Computed values

With r2SCAN+SOC, we obtain for Ir substituting for V in A15 V3Pd in Pm-3n (1 in 24) a density of states within about 0.4 eV of the Fermi level of 1.208 states/eV per atom. With PET-OMat-S (machine-learned potential), we obtain for a neutral Si-site vacancy in cubic IrTiLiSi in F-43m (64-site supercell, all Δμ = 0 relative to the elemental phases) a formation energy of 3.81 eV. With DFT (r2SCAN), we obtain for the (010) surface of Ru3GaAl2 in Cmmm (12.6 Å film) a work function of 4.81 eV. Calculations on Al substituting for B in La2Pd6B in R-3m (1 in 4) with hybrid DFT (HSE06) yield a substitution energy of -1.33 eV. Calculations on tetragonal Cs2SeF4Cl2(101) in I4/m (17.4 Å thick film) with DFT (PBEsol) yield an electron affinity of 2.94 eV. With DFT (PBEsol), we obtain for a S substitutional on O (next to 1 Cd, 3 Na and 2 Sn) in monoclinic SnCdNa2O4 in P2/m (site fraction 1/16) a theoretical widest gap near the Fermi level of 1.267 eV and a theoretical gap between filled and empty levels of 1.267 eV. With DFT (r2SCAN), we obtain for orthorhombic PdPtSi2 in Pmc21 a volume of 15.0 Å³/atom. Calculations on monoclinic AgZnPd10 in C2/m with SG4 yield a density of states within about 0.4 eV of the Fermi level of 1.269 states/eV per atom and an energy of mixing from Pd5Zn and Pd5Ag in the C2/m structure of -3.096 meV/atom. Calculations on cubic V3Mn3Si2 in Pn-3m with DFT (PBEsol) (remark: doubtful) yield a density of 6.604 g/cm³, a mean distance to the nearest neighbour of 2.481 Å, a lattice constant a of 5.729 Å, a mean distance from Mn to its 8 nearest neighbours of 2.481 Å and a mean distance from V to its 8 nearest neighbours of 2.481 Å. With HISS+SOC, we obtain for trigonal TlScGeBr6(11-20) in P312 (3.5 Å thick film) a theoretical smallest direct gap of 3.830 eV. Calculations on tetragonal BiNiO4(100) in I41md (10.0 Å thick film) with DFT (PBEsol) (remark: doubtful) yield a surface energy of 0.54 J/m2. Calculations on the (10-11) surface of Y4Ir2Pd in R-3m (4.1 Å film) with DFT (r2SCAN) yield a mean distance to the nearest neighbour of 2.693 Å, a distance between the film's outermost nuclei of 3.302 Å and a shortest distance between two atoms of 2.631 Å. With DFT (r2SCAN), we obtain for a S substitutional on Cl in rhombohedral CrAgRb2Cl6 in R-3 (site fraction 1/18) (remark: doubtful) a lattice constant a of 7.089 Å, a lattice constant c of 17.57 Å, a mean distance from the doped site to its 2 nearest neighbours of 2.337 Å and a change in volume per atom of 0.082 %. Calculations on tetragonal ordered Sr0.5Ca2.5Zn2(101) in P4/mmm (10.8 Å thick film) with BEEF-vdW yield a work function of 3.23 eV. With DFT (PBEsol), we obtain for tetragonal Fe2La3B2N3(100) in I4/mmm (7.3 Å thick film) a surface energy of 1.64 J/m2. Calculations on a Se substitutional on N (next to 1 As) in orthorhombic Mg2AsN3 in Cmc21 (site fraction 1/24) with mBEEF yield a net spin moment of the cell of 0.999 μB and a largest spin moment on one atom of 0.270 μB. Calculations on a Ta substitutional on Hf in tetragonal Hf2Ge in I4/mcm (site fraction 1/16) with DFT (r2SCAN) yield a substitution energy of 0.49 eV. With DFT (PBEsol), we obtain for tetragonal Y2NBi(100) in P4/nmm (9.0 Å thick film) an ionization energy of 3.28 eV. Calculations on the (001) surface of IrAsTe in P21/c (12.4 Å film) with DFT (LDA) yield an electron affinity of 4.71 eV. With PET-OMat-S (machine-learned potential), we obtain for a neutral Si interstitial in Hf4SiN3 in P63/mmc (48-atom cell, from the pure elements) a formation energy of 0.33 eV. Calculations on a neutral In-site vacancy in rhombohedral ordered In0.5Ga0.5AlO3 in R-3 (40-atom supercell) with MGGAC yield a net spin moment of the cell of 2.979 μB and a largest spin moment on one atom of 0.312 μB. With r2SCAN+D3(BJ), we obtain for monoclinic As3S2 in C2/m (remark: doubtful: the cells may differ in a second way, such as a distortion that only some of them made, so their differences needn't come from the stated change) a volume of 20.3 Å³/atom. Calculations on the (101) surface of SrRh2Sn2 in I4/mmm (4.1 Å film) with DFT (PBEsol) yield a surface energy of 1.20 J/m2. Calculations on the (100) surface of TiMo8 in C2/m (18.0 Å film) with SG4 yield a density of states within about 0.2 eV of the Fermi level of 0.662 states/eV per atom.